Computed values

crystal, case, theory, remark, quadrupole coupling C_Q of ⁶⁷Zn [MHz]
amorphous In-Zn oxide (In:Zn = 1:1), "Zn atom (bonded to 5 O; 3.90 Å from the defect) at interstitial H (charge -1; as H on metal; nearest metals In at 1.8 Å, In at 1.9 Å, Zn at 2.9 Å, Zn at 3.0 Å and Zn at 3.2 Å)", HSE06 on r²SCAN geometries, such values missed their lab check; a learned potential made the glass; usually not the lowest form at this charge, -21.5